Calculated properties

With r2SCAN, we obtain for ScMnCoB2 in No. 119 an abs(CQ) for Mn of 8.31 MHz, a Mn NQR frequency ν_NQR (highest line) of 2.49 MHz, an EFG tensor eigenvalue Vzz for Co of -3.09 ×10²¹ V/m², a ηQ(Co) of 0.00, an abs(CQ) for Co of 31.4 MHz and a Co NQR frequency ν_NQR (highest line) of 6.73 MHz.